Simulation summary

r2SCAN predicts that AcPd2Al3 (P6/mmm) has a real permittivity ε′ at 633 nm of -4.1 and an optical dielectric constant (imaginary part, 633 nm) of 22.
r2SCAN predicts that ZnIn3 (P4/mmm) has a real permittivity ε′ at 633 nm of -45 and an optical dielectric constant (imaginary part, 633 nm) of 14.